compound; symmetry; theory; result
TlYS2; R-3m; DFT-HSE06; theoretical band gap E_g 2.07 eV
ZrICl2; Amm2; r2SCAN+rVV10; "ρ 3.80 g/cc; E_hull (compound itself excluded from the hull) 16 meV atom⁻¹; crystal binding energy relative to isolated atoms 4.28 eV/atom"
Mn4Bi3As; P-6m2; DFT-r2SCAN; theoretical band gap E_g 0.00 eV
LuMgBC2; R3m; DFT-r2SCAN; volume per atom 13.4 Å³ per atom